Calculated properties

compound & space group & system & theory & remark & result \\
\hline
Cd5ZnO6 & Cm & - & PBEsol & doubtful & density of states within about 0.4 eV of the Fermi level 0.037 states/eV per atom \\
PdFe2Pt4Ni5 & Pmm2, #25 & - & PBE & - & density of states within about 0.4 eV of the Fermi level 1.009 states/eV per atom; spin polarisation near the Fermi level -40.25 %; largest spin moment on one atom 2.958 μB \\
Ga4C & R-3m & -0.5% biaxial strain in the (0001) plane & r2SCAN & - & density of states within about 0.4 eV of the Fermi level 0.198 states/eV per atom; energy relative to the unstrained cell 0.397 meV/atom; mean in-plane stress, positive in tension -0.678 GPa \\
Cu2NiS3 & P-6m2, #187 & - & PBE & - & density of states within about 0.4 eV of the Fermi level 0.627 states/eV per atom; spin polarisation near the Fermi level -9.75 %; largest spin moment on one atom 0.242 μB \\
NbMo3S8 & P-6m2, #187 & [0001] axis strained uniaxially by -0.75% & LDA & - & density of states within about 0.4 eV of the Fermi level 0.190 states/eV per atom \\
Ti3WSi8 & Amm2, #38 & [100] axis strained uniaxially by +2% & PBE & - & density of states within about 0.4 eV of the Fermi level 0.426 states/eV per atom; energy relative to the unstrained cell 3.954 meV/atom; uniaxial stress, positive in tension 4.403 GPa \\
Mn2AsCl & Cm, #8 & fixed Mn2PCl cell & PBEsol & - & density of states within about 0.4 eV of the Fermi level 0.729 states/eV per atom; largest spin moment on one atom 3.018 μB \\
Au5PdSn6 & P-3m1 & - & r2SCAN & - & density of states within about 0.4 eV of the Fermi level 0.350 states/eV per atom \\
InB6P7 & Fmm2 & - & PBE+D3 & - & density of states within about 0.4 eV of the Fermi level 0.055 states/eV per atom \\
ZrTi3Se8 & P-4m2 & - & r2SCAN & - & density of states within about 0.4 eV of the Fermi level 0.273 states/eV per atom \\
Hf2ZrTaSe8 & P2/m, #10 & - & LDA & doubtful & density of states within about 0.4 eV of the Fermi level 0.279 states/eV per atom \\
W2Ti2SeTe7 & P3m1, #156 & - & rev-vdW-DF2 & - & density of states within about 0.4 eV of the Fermi level 0.434 states/eV per atom \\
SnMoTe4 & P2_1/m, #11 & under 3 GPa & LDA & - & density of states within about 0.4 eV of the Fermi level 0.591 states/eV per atom \\
ordered W0.375Mo0.625N & P-6m2, #187 & under 4 GPa & r2SCAN & - & density of states within about 0.4 eV of the Fermi level 0.357 states/eV per atom \\
GeRuSe4 & Cmmm, #65 & - & PBE & - & density of states within about 0.4 eV of the Fermi level 0.850 states/eV per atom \\
Nb3Te4 & P63/m & -1% uniaxial strain along [1-100] & WC & - & density of states within about 0.4 eV of the Fermi level 0.451 states/eV per atom \\
CoWP & Pnma, #62 & [010] axis strained uniaxially by -1% & r2SCAN & - & density of states within about 0.4 eV of the Fermi level 0.565 states/eV per atom; energy relative to the unstrained cell 1.016 meV/atom; uniaxial stress, positive in tension -2.554 GPa \\
IrCo4Al7 & Pmmm, #47 & - & PBE & - & density of states within about 0.4 eV of the Fermi level 0.632 states/eV per atom \\
CuZn5O6 & P3m1, #156 & - & PBEsol & doubtful & density of states within about 0.4 eV of the Fermi level 0.243 states/eV per atom; spin polarisation near the Fermi level -18.83 %; largest spin moment on one atom 0.183 μB \\
Pb7C4Ge3 & R3m, #160 & under 3 GPa & r2SCAN & - & density of states within about 0.4 eV of the Fermi level 0.343 states/eV per atom \\
PtNi3TiSi & P3m1, #156 & - & PBE & - & density of states within about 0.4 eV of the Fermi level 0.714 states/eV per atom \\
orthorhombic TiNiSi & Pnma, #62 & under 6 GPa & PBEsol & - & density of states within about 0.4 eV of the Fermi level 0.508 states/eV per atom \\
RuCoNi2Si8 & P4mm, #99 & biaxially strained by -1.5% in the (100) plane & LDA & - & density of states within about 0.4 eV of the Fermi level 0.285 states/eV per atom \\
Zr2TaCo2Si3 & Cmc2_1, #36 & biaxially strained by +0.8% in the (001) plane & PBEsol & - & density of states within about 0.4 eV of the Fermi level 0.648 states/eV per atom; energy relative to the unstrained cell 2.284 meV/atom; mean in-plane stress, positive in tension 3.043 GPa \\